Compound & Symmetry & Method & ν of the strongest IR band [cm⁻¹] & Maximum IR mode intensity [km/mol] & Total IR intensity [km/mol] & Frequency of the highest polar LO mode [cm⁻¹] \\
\hline
γ-CaP$_2$O$_6$ & - & r2SCAN & 998 & 531 & 6152 & 1330 \\
AmOCl & P4/nmm & PBEsol+U & 328 & 1139 & 1735 & 540 \\
α-MnO$_2$ & - & r²SCAN+U and HSE06 & 529 & 1184 & 3464 & 812 \\
C$_{12}$H$_{12}$GdNaO$_{12}$ & C222$_1$ & r²SCAN+rVV10 and HSE06 & 2912 & 7411 & 24660 & 3723 \\
Ba$_2$CaWO$_6$ & C2/m & r2SCAN & 255 & 1405 & 10433 & 720 \\
K4GeO4 & P-1 & r2SCAN & 654 & 542 & 3161 & 733 \\
SrWO$_4$ & P4/nbm & r2SCAN & 772 & 1844 & 3724 & 900 \\
double perovskite Sr$_2$ZnMoO$_6$ & I4/m & r2SCAN & 598 & 2930 & 11699 & 751 \\